{"formula": "Ca4LaAg2", "sg": "P21/m", "xc": "DFT-r2SCAN", "states at the Fermi level per eV per atom of its element (Ca 3d)": 0.53, "states at the Fermi level per eV per atom of its element (La 5d)": 1.87, "states at the Fermi level per eV per atom of its element (La 4f)": 0.12, "states at the Fermi level per eV per atom of its element (Ag 4d)": 0.030}
{"formula": "rhombohedral VW2Mo2", "sg": "R-3m", "xc": "DFT-r2SCAN", "states at the Fermi level per eV per atom of its element (V 3d)": 0.59, "states at the Fermi level per eV per atom of its element (W 5d)": 0.29, "states at the Fermi level per eV per atom of its element (Mo 4d)": 0.31}